Calculated properties

Within HSE06 hybrid DFT, a neutral vacancy on the Ag sublattice (site 1 of 3) in GaAg$_{3}$Ba$_{4}$ (Pmm2) (32-atom cell) is found to have a DOS near E$_{F}$ (about ±0.4 eV) of 0.691 states/eV per atom.
Within HISS+SOC, a (1 0 0) slab of GaIn$_{3}$Sc$_{2}$N$_{6}$ (C2/m) (14.4 Å film) is found to have an ionization potential of 4.3 eV.
TlLuPo$_{2}$ (R$\bar{3}$m) was studied in optB88-vdW, where its frequency of the lowest Γ-point optical mode (negative values denote imaginary frequencies) equals 41.67 cm-1.
Within r2SCAN meta-GGA, the (0001) surface of Fe2Ga3 (P-3m1) (14.6 Å film) is found to have a DOS near E$_{F}$ (about ±0.2 eV) of 0.396 states/eV per atom, a spin polarization near the Fermi level of -4.76 % and a max. atomic spin moment m$_{s}$ of 2.727 μB.
Within MS-PBEl, Cu$_{4}$IrTa (F$\bar{4}$3m) is found to have a formation energy from the elements of -0.1 eV atom⁻¹.
Within DFT-LDA, Al$_{2}$Cu$_{2}$S$_{3}$Te (C2) is found to have a cell volume per atom of 19 Å3/atom.
Within DFT (PBEsol), a substitutional Ga impurity at the Zn site (next to 4 Ta and 8 Zn) in Zn$_{3}$Ta (P4/mmm) (1 in 24) is found to have a substitutional energy of 0.2 eV.
A (1 0 1) slab of Au$_{4}$PtSc$_{5}$ (P4/mmm) (6.6 Å film) was studied in r2SCAN meta-GGA, where its work function φ equals 3.4 eV.
A thin film exposing the (100) face of CuWTi (about 8 Å thick (on the ordered crystal's own axes), with Pt for the outermost Cu) was studied in r2SCAN meta-GGA, where its work function φ equals 4.1 eV.
A substitutional Mo impurity at the Al site (next to 3 C) in Al$_{6}$C$_{3}$N$_{2}$ (R$\bar{3}$m) (1 in 18) was studied in PET-OMat-S (machine-learned potential), where its substitutional energy equals 2.1 eV.
A (1 1 0) slab of NiYLa$_{2}$ (Pnma) (8.6 Å film) was studied in HSE06 hybrid DFT, where its work function φ equals 2.8 eV.
Within PET-OMat-S (machine-learned potential), a (10$\bar{1}$0) slab of Ag$_{7}$Pd$_{2}$ (P$\bar{3}$1m) (8.5 Å film) is found to have an E$_{surf}$ of 1.0 J m-2.
Within r2SCAN meta-GGA, AlIn3Ga2Te6 (Cm) is found to have a crystallographic density D$_{x}$ of 6.314 g cm⁻³, an average nearest-neighbor distance of 2.949 Å, an a-axis length of 14.29 Å, a unit-cell parameter b of 4.292 Å, a lattice parameter c of 12.09 Å and an interaxial angle β in the conventional cell of 115.1 deg.
Within r2SCAN meta-GGA, V substituting for Zr in Ruddlesden-Popper Ba2ZrO4 (I4/mmm) (1 in 5) is found to have a total magnetization of the cell of 1 μB and a max. atomic spin moment m$_{s}$ of 0.837 μB.
ReSrF$_{6}$ (R$\bar{3}$) was studied in HSE06 hybrid DFT, where its calculated largest energy gap near the Fermi level equals 4.087 eV, its calculated HOMO-LUMO energy gap ΔE$_{HL}$ equals 4.087 eV and its max. atomic spin moment m$_{s}$ equals 2.690 μB.
A (11$\bar{2}$0) slab of GaInNi$_{4}$Zr$_{2}$ (P$\bar{3}$m1) (10.4 Å film) was studied in r2SCAN meta-GGA, where its DOS near E$_{F}$ (about ±0.2 eV) equals 0.696 states/eV per atom.